First-principles data

We ran r²SCAN shifted to the HSE06 gap on KAuS5 (potassium gold sulfide) in Ibam, No. 72 and found that its calculated onset–gap separation (E_onset − E_gap) is 0.15 eV, its optical absorption edge at 10 μm⁻¹ (direct transitions only) is 3.16 eV, its direct absorption coefficient at 589 nm is 0.00 per μm and its ideal solar conversion efficiency of a 0.5 micron thick PV cell without phonon-assisted absorption is 7.2 %.
We ran r2SCAN meta-GGA on CoSbS2 in R-3m, No. 166 and found that its abs. cross section per particle volume (small sphere in water, 400–700 nm) is 15 μm²/μm³ and its abs. cross section per particle volume (small sphere in water, 700–1350 nm) is 5.9 μm²/μm³.
When LaMnO3 (lanthanum manganese oxide) in C2/c, No. 15 is calculated with r²SCAN+U, the average La Bader charge is 2.15 e, the average Mn Bader charge is 1.79 e and the average O Bader charge is -1.31 e.
We ran r2SCAN meta-GGA on Sr2Rh4ZnSb3 (strontium rhodium zinc antimonide) in P-4m2, No. 115 (remark: metallic, and in good metals electrons carry most of the heat) and found that its Pugh's ratio B/G is 3.71, its longitudinal wave velocity is 4.23 km s⁻¹, its shear sound velocity is 1.89 km s⁻¹, its average sound velocity is 2.13 km s⁻¹, its ΘD is 229 K and its minimum lattice thermal conductivity κ_min is 0.58 W/(m K).
We ran r2SCAN meta-GGA on YCoCuGe2 (yttrium cobalt copper germanide) in I-4m2, No. 119 and found that its L* value is 74, its a* is 5, its colour coordinate b* is 3 and its CIELAB chroma C* is 6.
When BaCo2V2O8 (barium cobalt vanadium oxide) in R-3, No. 148 is calculated with r²SCAN+U, the electron effective mass m* is 3.70 mₑ.
When Fr2NaRh3F12 in R-3m is calculated with HSE06 hybrid DFT, the calculated direct gap Eg^dir is 3.33 eV, the calculated Eg^SOC is 3.17 eV and the calculated minimum direct band gap with spin-orbit coupling is 3.17 eV.
We ran r2SCAN meta-GGA on Y2ScCu4Si4 (yttrium scandium copper silicide) in Immm, No. 71 and found that its partial DOS of Y 4d states at EF per eV and Y atom is 0.26, its partial DOS of Sc 3d states at EF per eV and Sc atom is 0.47, its partial DOS of Cu 3d states at EF per eV and Cu atom is 0.077 and its partial DOS of Si 3p states at EF per eV and Si atom is 0.16.